Computed values

At the HSE06-D3(BJ)//r2SCAN+rVV10 level, the etch step (*N)(*O)2Si(OH) + H2O(g) + H2O(g) → (*N)(*O)Si(OH)2 + *OH + H2O(g) (H2O breaking the Si-O back bond, with a second H2O as the proton's relay) on a-Si2N2O slab carrying 1.7 NH2, 3.4 OH and 3.4 NH per nm² of surface (reacting Si initially has nearest neighbors O at 1.62, 1.63 and 1.63 Å and N at 1.71 Å and loses its bond to the one at 1.63 Å, 1.18 nm² cell) (remark: one patch of a glass that a learned potential made; one site of one small amorphous model; the surface is metastable, as it has a lower form) shows a calculated electronic band gap of the thin slab prior to the step, with surface states included of 5.24 eV, a highest occupied orbital energy of the initial slab on the absolute vacuum scale of -6.43 eV and a pre-reaction lowest unoccupied energy level of the slab with respect to vacuum of -1.19 eV.
At the PBEsol on r2SCAN+rVV10 geometries level, an isolated slab with 8 metal-atom layers built from bulk ferroelectric Pca21 ZrO2 in the (101) orientation (bulk P ∥ c, 1×2 cell, 3 × [F⁻(ads) on the +P face, substitutional F_O on the −P face] per 74 Å² cell) (remark: not checked against measurements; includes the effect of the field from its faces' net charge; the bare film is only metastable) shows a reaction energy ΔEr of the bare film with HF, releasing H2O, per pair of charges placed on the faces (negative if exothermic) of -3.196 eV.
At the HSE06+rVV10 on r2SCAN+rVV10 geometries level, Ca adatom on free-standing 1L 1H-WSe2 with one top-face Se atom exchanged for O (at the site where it settles coming from above, 81 atoms per repeat unit of the sheet) (remark: the spin state depends on the k-mesh) shows a highest occupied eigenvalue aligned to the electrostatic vacuum potential on the atom's side of -3.57 eV and an E_LUMO − E_vac (atom side) of -3.27 eV.
According to DD-r2SCAN, the vacancy–S complex (Vac_In–S_As) in CuAu-I ordered InGaAs2 (ordered alloy, lowest-energy configuration for each charge state) (remark: not checked against measurements) has a relaxation volume ΔV_rel of the -2 charge state, Fermi energy at the valence band edge of -26.8 Å³, a charge-state -2 relaxation volume, Fermi level pinned to the conduction band edge of -58.7 Å³, a sensitivity of the defect formation energy to biaxial tensile strain in the (001) plane, charge state -2, electron chemical potential at the VBM of 216 meV/%, a minimum strain derivative of the defect formation energy over orientations, uniaxial tension along [100] of the tetragonal cell, charge state -2, Fermi level at the VBM of 104 meV/% and a maximum strain derivative of the defect formation energy over orientations, uniaxial tension along [100] of the tetragonal cell, charge state -2, Fermi level at the VBM of 109 meV/%.
At the r2SCAN ΔSCF on r2SCAN+rVV10 geometries level, a C atom (bonded to 2 H and 2 C; one of 2 alike) of intact adsorbed 3-hexyne on adsorbate-free Cu (111) facet (surface concentration Γ = 0.67 nm⁻²) (remark: not checked against measurements) shows a core-level C 1s binding-energy shift (relative to C bonded to 2 H and 2 C in gaseous hexyne, after adding the adsorbate-free surface's work function) of -1.82 eV, an initial-state part of the C 1s shift (relative to C bonded to 2 H and 2 C in gaseous hexyne, after adding the adsorbate-free surface's work function) of 0.63 eV and a final-state (screening) part of the C 1s shift (relative to C bonded to 2 H and 2 C in gaseous hexyne, after adding the adsorbate-free surface's work function) of -2.45 eV.
According to r2SCAN+rVV10, a surface Zn atom (bonded to 3 O; 1.3 Å below the adsorbate-free surface's top heavy atom) beside reacted AlEt3 (split into C4H10Al (on O) and C2H5 (on Zn)) on ZnO(0001) (wurtzite, hydroxylated, 5.6 bridging OH/nm²) (surface concentration Γ = 0.92 nm⁻²) (remark: the slab has an unscreened polarization field; other products may be lower) has a minimum bond distance r_min(Zn–O) of 1.94 Å and a distance from Zn to its farthest bonded O neighbor of 1.96 Å.
According to BEEF-vdW on rev-vdW-DF2 geometries, an ordered monolayer of the phosphonic acid C18H39O3P (R-PO(OH)2 → RPO3H* + H*, R = octadecyl, H* on a surface anion) on bare β-Ga2O3(010) (4.37 molecules per nm², 3 per cell) (remark: this kind of calculation missed its lab check; such changes were mostly too negative; protons moved, so the layer isn't quite the equation's product) has a work function shift ΔΦ on coating (vacuum-level step, excluding band bending) of -1.04 eV.
According to rev-vdW-DF2, the atomic N adsorbate on the RuAl (110) facet terminated by both Al and Ru (N coverage 5.3 atoms/nm² (4 per cell), most weakly bound adatom at its most stable site, the rest staying adsorbed) has a h_N above the clean-surface top atomic plane of 1.11 Å, a nearest-neighbor N–Ru distance of 1.87 Å, a nearest-neighbor N–Al distance of 1.91 Å, a distance from N to its nearest N neighbor in the adlayer of 3.37 Å and a Bader net atomic charge Q(N) of -1.13 e.
According to ωB97X-D3(BJ), the gas-phase reaction MoO2(acac)2 + cyclo[NHSiH2NHSiH2] → MoO2(NHSiH2NHSiH2OC(CH3)(CHC(O)(CH3)))(acac) (second reactant: a molecular model of a silazane ring of two Si; surface modeled: silicon nitride; acac: acetylacetonate) has an internuclear separation of the reacting Mo–O bond in the first reactant of 2.00 Å, a Mayer bond order of the first reactant's reacting molybdenum–oxygen bond of 0.95 and a Mo partial charge in the first reactant (Hirshfeld scheme) of 0.93 e.
At the ωB97M-V/C-PCM//B3LYP-D4 level, the Si–O bond-breaking reaction between the F⁻ ion and Si(OH)F2-OH under aqueous conditions (3 additional explicit waters, etchant concentration 1 mol/L, associative mechanism, alternative to the lowest-energy path located) (remark: this method missed its lab check) shows a ΔG‡(25 °C, largest rise from reactants or any earlier minimum) of 94.8 kJ/mol.
According to HSE06 hybrid DFT, interstitial O near the interface of amorphous HfO2 on amorphous In3GaZn2O8 (4.3 Å into the amorphous In3GaZn2O8 from interface 2, bonded to 1 In + 2 O at charge +2, bonded to 3 In + 1 Zn at charge -2) (remark: one site in one model) has a total spin magnetisation in charge state 0 of 0.00 Bohr magnetons, a nearest-neighbor distance of the O atom, to O, charge state 0 of 1.488 Å and an intrinsic atomic orbital (IAO) partial charge of O in charge state 0 of -0.49 e.
At the r2SCAN ΔSCF on r2SCAN+rVV10 geometries level, an O atom (in C6MoO6; bonded to C; one of 2 alike) of reacted Mo(CO)6 (split into C5MoO5 (on Ta) and CO (on Ta)) on bare θ-TaN(0001), ending in Ta (surface concentration Γ = 1.12 nm⁻²) (remark: not checked against measurements; the surface is metastable, as it has a lower form; other products may be lower; a charge-transfer final state, so the main line may lie higher) shows an O 1s XPS chemical shift (work function of the adsorbate-free surface added) from O bound to C in gas-phase molybdenum hexacarbonyl of -1.97 eV and a final-state (screening) part of the O 1s shift (relative to O bonded to C in gaseous hexacarbonylmolybdenum, after adding the adsorbate-free surface's work function) of -2.18 eV.
At the HSE06 on r2SCAN geometries level, an O atom (bonded to 2 Ga and 1 Zn; 3.90 Å from the defect) at an O vacancy (charge 0; the missing O was bonded to 2 In, 1 Ga and 1 Zn; nearest metals Zn at 1.7 Å, In at 2.1 Å, In at 2.1 Å, Ga at 2.5 Å and In at 3.3 Å) in amorphous In-Ga-Zn oxide (In:Ga:Zn = 1:2:1) (remark: such values missed their lab check; a learned potential made the glass) shows a ¹⁷O quadrupole coupling C_Q (eQV_zz/h) of 5.24 MHz.
According to HSE06 hybrid DFT, an Os substitutional on Ge (Os_Ge) in rutile germanium(IV) oxide [P42/mnm, No. 136] (charge 0, spin 1, about D2h symmetry, nucleus: O with 3 Ge at 1.86 to 1.93 Å, 3.47 Å from the atom with the most spin, mean of 4 alike) has a smallest-magnitude principal value of the ¹⁷O hyperfine tensor of -0.91 MHz, an intermediate-magnitude principal value of the ¹⁷O hyperfine tensor of -1.27 MHz, a ¹⁷O principal hyperfine coupling constant (largest in magnitude) of -1.99 MHz and an A_iso^core(¹⁷O) of 0.04 MHz.
At the r2SCAN-D4//ωB97X-D3(BJ) level, the reactant complex of the gas-phase insertion SiH2I2 + GeH2 → GeH2ISiH2I (singlet) (remark: not checked against measurements) shows a 298 K enthalpy referenced to the isolated reactants of -57.6 kJ/mol.
At the PBEsol on r2SCAN geometries level, vacancy-assisted La migration in orthorhombic iridium monosilicide [Pnma, No. 62] (substitutional on the Si site, paired with a Si vacancy, b < a < c setting) (remark: not checked against measurements; an upper bound; activation energies built on it missed their lab check) shows a migration barrier Em (∥ [010]) of 2.31 eV, an upper-bound migration barrier for diffusion in the (001) plane of 3.20 eV and an Em (3D), upper bound of 3.44 eV.
According to HSE06 on r2SCAN+rVV10 geometries, a vertically stacked bilayer of ZrSSe over GaSe (ZrSSe ordered S-Zr-Se from below) in AbbA BaC stacking (sites labeled bottom to top, uppercase for anions and lowercase for cations, strained to the same lattice parameter) (remark: not checked against measurements) has a valence band edge vs. the vacuum level above the top surface (at 0.18 of the way along Γ→K) of -6.327 eV, a layer-resolved VBM weight (layer 1, numbered bottom to top) of 89 %, a layer-resolved VBM weight (layer 2, numbered bottom to top) of 11 %, a M-valley conduction band edge Ec relative to the vacuum level on the upper side of -5.023 eV, a wavefunction weight on layer 1 from the bottom at the conduction band edge Ec of 1 % and a wavefunction weight on layer 2 from the bottom at the conduction band edge Ec of 99 %.
According to HSE06 hybrid DFT, the C–Al complex (C_Si–Al_Si) in alpha-quartz silicon(IV) oxide [P3221, No. 154] (total magnetic moment 2 μB for q = +1 and 1 μB for q = 0) has a mass-weighted atomic displacement between the relaxed +1 and 0 charge states of 2.10 amu^½ Å and a largest single-atom relaxation between charge states +1 and 0 of 0.20 Å.
At the LAK on r2SCAN geometries level, an O atom (bonded to 2 In and 2 Zn at 1.96 to 2.22 Å) in amorphous ternary oxide containing indium and zinc in a mole ratio of 1 to 1 (defect-free, melt-quenched sample 6) (remark: such values missed their lab check; a learned potential made the glass; the sign means little, as η is near 1) shows a ¹⁷O quadrupole coupling C_Q (eQV_zz/h) of 1.88 MHz.
According to r2SCAN meta-GGA, a Zn atom (bonded to 3 O; to 4 O without the defect; 1.77 Å from the defect) at an O vacancy (charge 0; the missing O was bonded to 4 Zn; nearest metals Zn at 1.3 Å, Zn at 1.7 Å, Zn at 1.8 Å, Zn at 2.9 Å and Zn at 3.5 Å) in amorphous ternary oxide containing gallium and zinc in a mole ratio of 1 to 5 (remark: such values missed their lab check; a learned potential made the glass) has an electric quadrupole interaction constant C_Q(⁶⁷Zn) of -9.0 MHz and a quadrupolar asymmetry parameter ηQ of 0.32.
According to DD-PBE0, O-vacancy hopping along the (110) twin boundary in monoclinic HfO2 (in the +2 charge state) (remark: the same calculation in r2SCAN missed its lab check; no finite-size charge correction) has a ΔEm ([001]) of 0.83 eV, an in-plane diffusion barrier ⊥ [001] of 0.87 eV and a migration barrier along the easiest direction, referenced to bulk of 0.00 eV.
At the r2SCAN ΔSCF level, an O atom (neighbours Ga at 1.85 Å (which has 4 O), Ga at 1.91 Å (5 O), Ga at 2.00 Å (4 O); 2.62 Å from the defect) at interstitial H (charge -1; as H on metal; nearest metals Ga at 1.6 Å, Ga at 2.5 Å, Ga at 2.9 Å, Ga at 3.0 Å and Ga at 3.2 Å) in amorphous ternary oxide containing gallium and zinc in a mole ratio of 2 to 1 (remark: not checked against measurements; a learned potential made the glass; usually not the lowest form at this charge; without the cell's charged background, about 0.2 eV higher per unit of positive charge) shows a ΔBE(O 1s) relative to the O mean in the defect-free film of -0.03 eV.
According to HISS, the S–S complex (S_Si–S_Si) in elemental silicon (total magnetic moment 1 μB for q = +1 and 0 μB for q = 0) (remark: depends on the cell's size) has a mass-weighted atomic displacement between the relaxed +1 and 0 charge states of 0.37 amu^½ Å and a largest single-atom relaxation between charge states +1 and 0 of 0.02 Å.
According to PBEsol on r2SCAN geometries, Cd migration by the vacancy mechanism in HfN [Fm-3m] (on N's site, paired with a vacancy of N) (remark: the same calculation in r2SCAN missed its lab check) has a diffusion activation energy at constant vacancy concentration of 3.00 eV.
According to HSE06 on r2SCAN geometries, an O atom (bonded to 3 Ga; 3.00 Å from the defect) at an O vacancy (charge +2; the missing O was bonded to 3 Ga; nearest metals Ga at 2.0 Å, Ga at 2.1 Å, Ga at 2.7 Å, Ga at 2.7 Å and Zn at 3.2 Å) in amorphous ternary oxide containing gallium and zinc in a mole ratio of 5 to 1 (remark: such values missed their lab check; a learned potential made the glass) has a ¹⁷O quadrupole coupling C_Q (eQV_zz/h) of 5.04 MHz.
At the r2SCAN meta-GGA level, Co in place of Si at the CSL interface of tetragonal MoSi2(110) with β-Si3N4(0001) (area per solute 0.53 nm², supercell with 3:1 surface cells, rotation angle 29.9°, in-plane strains in Si3N4 of 3.1% and 2.8%) (remark: this method missed its lab check; an idealized interface, with no sites tried inside the Si3N4; the fracture surfaces are metastable; includes a transfer of charge that parted faces wouldn't have) shows a Rice-Wang ΔW_sep per solute, solute retained on the cleaved Si3N4 surface (< 0 embrittling) of 0.63 eV and an areal change in work of separation caused by the solute (negative if embrittling), solute on the Si3N4 fracture surface of 0.19 J/m^2.
According to RPBE, C located at the Σ5 (001) twist grain boundary of bcc W (solute coverage of one atom per 1.00 nm²) (remark: only its sign in r2SCAN was checked against measurements) has a change in Griffith work of interfacial separation per solute atom (Rice-Wang, negative if embrittling), solute at the energetically preferred site on either fracture surface of -0.06 eV.
At the r2SCAN+rVV10 level, Sn-alloyed polar Pca2₁ Hf0.5Zr0.5O2 with Sn on 6.25% of cation sites ((001) epitaxial film, biaxial strain of -2%, alloy modelled by one Hf15Zr15Sn2O64 SQS, spatially uniform switching by oxygen transit through the metal planes, via Pbcm) (remark: this method missed its lab check; real films switch at far lower fields) shows an intrinsic coercive field from the maximum slope of the switching path, forward of 15.1 MV/cm and an ideal coercive field from the steepest point of the switching energy profile, backward of 15.2 MV/cm.
At the harmonic transition-state theory on r2SCAN+rVV10//rev-vdW-DF2 level, Co(CO)3(NO)* → Co(CO)2(NO)* + CO* over CoAl(110) terminated by Al and Co, CH3 precoverage 4.4 nm⁻² (cell cross-section 0.91 nm^2) (remark: the same calculation in rev-vdW-DF2 missed its lab check on clean surfaces' barriers; the layer rearranges into a higher form than its reference, and a lower one may exist; the saddle has no imaginary mode on a rigid slab; the slab's lower magnetic state isn't used; may be too fast, as any rise to the separated fragments isn't counted; further bonds break past the saddle) shows a log10(kf/s⁻¹) at 200 °C of 12.4, a log10(kf/s⁻¹) at 300 °C of 12.4 and a log10(kf/s⁻¹) at 400 °C of 12.4.
At the r2SCAN meta-GGA level, the Si–Sc complex (Si_Ga–Sc_Ga) in gallium mononitride (charge +1, C1 symmetry, local vibrational mode: the 5th highest of 7, in a phonon gap) (remark: its lab check passed, but had no case like this) shows a harm. freq. of 412 cm^-1 and a harmonic frequency with the defect's ²⁸Si replaced by ³⁰Si of 406 cm^-1.
At the r2SCAN+rVV10 level, the reaction Al(CH3)3(g) → Al(CH3)2* + CH3* (dissociative adsorption; Al(CH3)2 goes to the Sb atom and CH3 to the In atom) at two bonded surface atoms (bare In and bare Sb) on clean InSb (110) (periodic surface cell, 1.80 nm²) shows a ZPE shift of the forward reaction barrier, from the adsorbed state of 0.00 eV, a difference in zero-point energy between the transition state and the separated reactants of 0.04 eV, a change in zero-point energy on adsorption, before reaction of 0.05 eV and a ZPE correction to the reaction energy, separated reactants → product of 0.05 eV.
According to r2SCAN meta-GGA, Si-doped BAs (F-43m, 6.25% of B sites substituted, 2.3×10²¹ cm⁻³) (periodic charge-neutral doping, pristine r2SCAN lattice constants, SOC not included) (remark: the same calculation in HSE06 missed its lab check) has an optical effective mass of electrons m*_opt of 0.407 m_e and an unscreened Drude plasma energy of 2.78 eV.